Task: estimate the DFT-r2SCAN result for an In atom (bonded to 6 O at 2.11 to 2.33 Å) in amorphous InGaZnO4 (defect-free, quenched sample 4) (remark: such values missed their lab check, which had only other elements; a learned potential made the glass).
Answer: ¹¹⁵In quadrupolar coupling constant C_Q -152 MHz and ηQ 0.71

Q: What does LAK on r2SCAN geometries give for an In atom (bonded to 6 O; 3.61 Å from the defect) at an O vacancy (charge +2; the missing O was bonded to 3 In; nearest metals In at 2.5 Å, In at 2.9 Å, In at 3.2 Å, In at 3.6 Å and In at 3.8 Å) in am-In2O3 (remark: such values missed their lab check, which had only other elements; a learned potential made the glass; includes a lasting rearrangement of the glass; the sign means little, as η is near 1)?
A: The ¹¹⁵In quadrupolar coupling constant C_Q is -146 MHz.

Task: estimate the HSE06 on r2SCAN geometries result for an In atom (bonded to 5 O at 2.09 to 2.29 Å) in amorphous In-Ga-Zn oxide (In:Ga:Zn = 4:2:3) (defect-free, quenched sample 1) (remark: such values missed their lab check, which had only other elements; a learned potential made the glass; the sign means little, as η is near 1).
Answer: ¹¹⁵In quadrupolar coupling constant C_Q 81 MHz

Q: What does r2SCAN with semicore states give for an In atom (bonded to 5 O at 2.05 to 2.38 Å) in non-crystalline In–Ga–Zn oxide with [In]:[Ga]:[Zn] = 2:1:1 (defect-free quenched configuration #2) (remark: such values missed their lab check, which had only other elements; a learned potential made the glass)?
A: The ¹¹⁵In quadrupolar coupling constant C_Q is 155 MHz.

Q: What does LAK on r2SCAN geometries give for an In atom (bonded to 5 O at 2.06 to 2.16 Å) in amorphous In-Zn mixed oxide with a molar In-to-Zn ratio of 1:1 (defect-free quenched configuration #2) (remark: such values missed their lab check, which had only other elements; a learned potential made the glass)?
A: The ¹¹⁵In quadrupolar coupling constant C_Q is 82 MHz.

Q: What does DFT-r2SCAN give for an In atom (bonded to 5 O; 3.76 Å from the defect) at an O vacancy holding one H (charge -1; as H on metal; the missing O was bonded to 2 In and 2 Zn; nearest metals Zn at 2.0 Å, Zn at 2.1 Å, In at 2.1 Å, In at 2.3 Å and In at 3.7 Å) in amorphous In-Ga-Zn oxide (In:Ga:Zn = 5:1:6) (remark: such values missed their lab check, which had only other elements; a learned potential made the glass; metals trap two of the electrons, and in HSE06 such forms are almost never as stable as charge +1; includes a lasting rearrangement of the glass)?
A: The ¹¹⁵In quadrupolar coupling constant C_Q is -233 MHz and the ηQ is 0.56.